[PBEsol] wurtzite Al0.75Sc0.25N with Si on 6.25% of the cation sites and compensating vacancies on 2.08% of the cation sites, (0001) film at +1% biaxial strain, one quasi-random Al32Sc12Si3N48 cell (remark: the same calculation in r2SCAN+rVV10 missed its lab check): ε_xx^∞ (x ⊥ c) = 5.24, ε_∞,∥ = 5.52
[LAK + Boltzmann transport with a constant mean free path] Lu2NiSn6 in Cmmm, r2SCAN structure, axes a < c < b (remark: the same calculation in r2SCAN missed its lab check; a component's sign depends on the scattering that is assumed; so anisotropic that a polycrystal's value can lie far from the mean): initial slope dρ_H/dB of the ordinary Hall resistivity for B ∥ a at 295 K (negative if electron-like) = 6.00 ×10⁻¹⁰ m³/C, ordinary R_H at 295 K (H ∥ b, low-field limit, negative if electron-like) = 1.69 ×10⁻¹⁰ m³/C, normal Hall coefficient at 295 K in a weak magnetic field parallel to c (negative for n-type conduction) = 3.55 ×10⁻¹⁰ m³/C, ordinary Hall effect (OHE) coefficient averaged over orientations at 295 K (weak field, negative for electrons) = 3.75 ×10⁻¹⁰ m³/C
[B2GP-PLYP-D3(BJ)//ωB97X-D3(BJ)] reaction Zr(GeH3)Cl3(g) → Zr(GeH3)Cl2(g) + Cl(g) (remark: not checked against measurements): bond cleavage energy at 0 K = 5.17 eV
[rev-vdW-DF2//r²SCAN+rVV10] clean Ru(0001) surface, reaction HfCp(NMe2)3 → Hf(C5H5)(NMe2)2* + NMe2* (HfCp(NMe2)3 = (cyclopentadienyl)tris(dimethylamido)hafnium) at a full inhibitor layer of isopropanol (bound by iPrOH → C3H7O* + ½ H2; 3.8 per nm²), 1.57 nm² cell (remark: not checked against measurements; from a constrained structure, not a true saddle; the inhibitors move aside, over an unknown barrier): transition-state energy referenced to the reactants at infinite separation = 2.24 eV, activation energy E_a referenced to the adsorbed state = 2.78 eV, increase in TS energy caused by the inhibitor, relative to the uninhibited surface, each at its best site = 4.01 eV
[optB88-vdW//rev-vdW-DF2] nickel monosilicide(001) slab in Pnma, outer planes as cut: Si/Ni/Ni/Si at depths of 0.0/0.6/1.3/1.9 Å, axes: 5.2 × 3.4 × 5.6 Å (remark: not checked against measurements): electron work function = 4.74 eV [experimental value: NiSi (Pnma): work function = 4.82 eV]
[LAK on r²SCAN geometries] amorphous multicomponent oxide with In, Ga and Zn cations in a mole ratio of 3:1:1, O atom (bonded to 3 In and 1 Ga; 3.29 Å from the defect) at an O vacancy holding two H (charge +2; as one H on metal and a hydroxyl; the missing O was bonded to 2 In and 2 Zn; nearest metals In at 2.0 Å, Zn at 2.2 Å, In at 2.4 Å, Zn at 2.7 Å and Zn at 3.1 Å) (remark: such values missed their lab check; a learned potential made the glass): ¹⁷O C_Q = -1.19 MHz
[r2SCAN] tetragonal (P42/nmc) Hf0.5Zr0.5O2 doped with Si on 3.12% of the cation sites, plus uncompensated vacancies on 3.12% of the O sites, stress-free, one quasi-random Zr16Hf15SiO62 cell (remark: not checked against measurements; the tetragonal cell is distorted, and is tetragonal only on average): direction-averaged optical permittivity = 5.27
[rev-vdW-DF2] SiHF3(ads) on Mo(111) (remark: this method missed its lab check on binding energies; some starts fell apart, so it may be short-lived): Gibbs adsorption energy within the harmonic approximation at 200 °C and 10 Pa = 0.80 eV, Gibbs adsorption energy within the harmonic approximation at 300 °C and 10 Pa = 1.01 eV, Gibbs adsorption energy within the harmonic approximation at 400 °C and 10 Pa = 1.23 eV
[HSE06 (partly with r²SCAN force constants) + T-matrix] BN in F-43m, Cl on N's site, charge +2 (remark: not checked against measurements; the defect's scattering is probably a little low; a weak resonance can come from the cell's size; from a small supercell, whose images affect the defect strongly): resonant frequency of phonon–defect scattering = 11 THz
[r²SCAN+rVV10] Al adatom on a free-standing 1H-WS2 monolayer containing a single top-layer S vacancy (remark: this method missed its lab check): adsorption energy at the most stable site, relative to the isolated atom (positive = bound) = 2.60 eV, E_TS − E_free atom for penetration through the sheet = 2.29 eV, energy of the Al atom at its global minimum site, bulk Al as reference = 1.13 eV, energy of the penetration transition state referenced to bulk Al = 6.02 eV, energy of the lowest-energy site referenced to the adatom on the pristine sheet = -1.52 eV, energy change from an adatom on the pristine sheet to the transition state for crossing the sheet = 3.37 eV
[RPBE on r²SCAN+rVV10 geometries] one Mo atom on free-standing monolayer h-BN with a 21.8° tilt boundary of pentagons and heptagons, with N-N bonds (remark: not checked against measurements; a trap on the path costs more to leave; from below, a trap on the path costs more to leave; the highest hop lies on one face, not in the crossing): out-of-plane diffusion barrier across the sheet from the top side, from the landing site = 0.76 eV, through-sheet diffusion barrier from below, starting at the landing site = 0.76 eV
[HSE06] quartz (silica) in P3221, complex of a Si monovacancy and H in an interstitial position, charge +1, spin 1, about C1 symmetry, nucleus: O with 1 O at 1.21 Å, part of the defect, 1.21 Å from the atom with the most spin: integrated p spin density inside the atomic PAW sphere = 0.787 electrons
[HSE06] silicon-I, Ni substitutional, in its lowest form at each charge (remark: the spin is unsure): lowest eigenvalue of the elastic dipole tensor in charge state 0 (positive for lattice expansion) = -10.3 eV, P_2 (q = 0), elastic dipole tensor eigenvalue with P_1 ≤ P_2 ≤ P_3 (positive for expansion) = -10.0 eV, largest principal value of the elastic dipole tensor in charge state 0 (positive for lattice expansion) = 4.9 eV
[LDA] Na/Al co-substituted wurtzite ZnO with cation-site fractions of 16.7% Na and 16.7% Al, stress-free, one quasi-random Zn32Na8Al8O48 cell (remark: the same calculation in r2SCAN+rVV10 missed its lab check): ε_xx^∞ (x ⊥ c) = 4.18, ε_∞,∥ = 4.27
[LDA] polar orthorhombic (Pca21) ZrO2 with V on 12.5% of the cation sites and N on 6.25% of the anion sites, stress-free, one quasi-random Zr28V4O60N4 cell, single domain, axis 1 the long one and 3 along the polarization as counted from fluorite (remark: not checked against measurements; a more distorted form of the stress-free polar phase is lower): elastic constant C11 = 265 GPa, elastic constant C22 = 347 GPa, elastic constant C33 = 360 GPa, elastic constant C23 = 127 GPa, elastic constant C13 = 95 GPa, elastic constant C12 = 101 GPa
[r²SCAN+rVV10] S substituting for Al at the coincidence interface of Al-terminated θ-CuAl2(001) with two sheets of graphene, substituting for Al 1.1 Å from the interface plane, one solute atom per 1.08 nm², matched at 3:20 surface cells, rotated by 15°, graphene strained by 3.5% and -0.4% (remark: not checked against measurements; an idealized interface, with no sites tried inside the graphene; the solute relaxes over 1 Å off that site): E_seg relative to a substitutional site in bulk CuAl2 (negative if bound) = -1.25 eV